Simulation summary

Zr2GaCS2 in P-3m1 was studied in r2SCAN, where its ρ_calc equals 5.24 g/cm3, its formation energy ΔE_cp relative to the most competing phases equals 135 meV atom⁻¹, its atomization energy per atom equals 5.78 eV/atom and its density of states at the Fermi energy equals 0.21 per eV per atom.
SnTeO4F2 in P21 (NM calculation) was studied in r2SCAN+rVV10, where its ρ_calc equals 5.95 g/cm3 and its atomization energy per atom equals 4.01 eV/atom.
Sr2CuGaO3S in P4/nmm was studied in r2SCAN, where its shear modulus equals 59 GPa and its Young's modulus of elasticity equals 148 GPa.
Within r2SCAN, the zirconium tantalum silicide ZrTaSi in I4/mmm is found to have a heat of formation of -0.76 eV/atom.
the cobalt aluminum boride Co3AlB in Pm-3m was studied in r2SCAN, where its B_0 equals 200 GPa.
the indium vanadium oxide In2V2O7 in C2/m was studied in r2SCAN+U (remark: the magnetic order is undecided), where its maximum local magnetic moment equals 0.87 Bohr magnetons, its saturation magnetisation μ_0M_s equals 0.16 T and its magnetic energy difference ΔE = E_other − E_FM (lowest-energy other order) equals -0.1 meV per magnetic atom.
the Pd-Pt-Au compound PdPtAu in P-3m1 was studied in r2SCAN, where its cell volume per atom equals 15.9 Å^3/atom.
Within r2SCAN, the Sc-W-Al compound Sc2WAl3 in Cmcm is found to have a cell volume per atom of 18.0 Å^3/atom.
Sn3O2Br2 in Cmcm was studied in r2SCAN+rVV10, where its heat of formation equals -1.14 eV/atom.
Within r2SCAN+rVV10, Hf2InGeTe2 in P-4m2 is found to have a magnetic moment of 0.00 μ_B/atom.
Within r2SCAN, RbBa2La5Cu10Au2 in R-3m is found to have a cell volume per atom of 26.9 Å^3/atom.
SmTlSi in Cmcm was studied in r2SCAN+rVV10 (remark: 4f moments left out), where its magnetic moment equals 0.00 μ_B/atom.
the silver chloride Ag5Cl in P-3m1 was studied in r2SCAN, where its magnetic moment equals 0.00 μ_B/atom.
Cu12Cd6Si5As2Te11S12 in P1 was studied in r2SCANh, where its cell volume per atom equals 23.1 Å^3/atom.
The (0 0 1) facet of Ir-Bi compound IrBi2 in P21/c was studied in r2SCAN, where its workfunction equals 4.32 eV.
Within r2SCAN, the thorium zinc gallium silicide Th8Zn5Ga3Si10 in Amm2 is found to have a cell volume per atom of 20.5 Å^3/atom.
A phosphorus-on-sulfur substitution in Al6Zn2Cu3Li3SeS13 in P1 was studied in r2SCAN, against HSE06's band edges, where its ionisation energy of the defect's deepest level with respect to the closer band edge equals 1.36 eV and its depth of the impurity acceptor level above the top of the valence band equals 1.36 eV.
the tungsten osmium silicide W5OsSi2 in P4mm was studied in LDA, where its ρ_calc equals 16.82 g/cm3, its formation energy ΔE_cp relative to the most competing phases equals 116 meV atom⁻¹ and its density of states at the Fermi energy equals 0.71 per eV per atom.
Within derived from HSE06, and from the study of a defect (r2SCAN, against HSE06's band edges), interstitial hydrogen in neodymium vanadium oxide NdVO4 in P21/c (remark: 4f levels left out) is found to have a formation energy of H⁺ with the Fermi level at the H donor level of 1.42 eV.
the indium gallium nitride In3GaN4 in I-42m was studied in r2SCAN, where its B_0 equals 152 GPa.
Bi3Li3Te2O12 in Ia-3d was studied in PBEsol, where its heat of formation equals -1.48 eV/atom.
Within r2SCAN, the scandium zirconium carbide Sc3Zr7C9 in P1 is found to have a ρ_calc of 5.59 g/cm3, a formation energy ΔE_cp relative to the most competing phases of 34 meV atom⁻¹, an atomization energy per atom of 7.21 eV/atom and a density of states at the Fermi energy of 0.10 per eV per atom.
the tin telluride Sn5Te6 in C2/m was studied in r2SCAN, where its ρ_calc equals 6.22 g/cm3, its formation energy ΔE_cp relative to the most competing phases equals 11 meV atom⁻¹, its atomization energy per atom equals 2.95 eV/atom and its density of states at the Fermi energy equals 0.45 per eV per atom.
Within DD-r2SCANH with spin-orbit coupling, the thorium telluride ThTe2 in P-3m1 is found to have a calculated energy gap of 2.15 eV.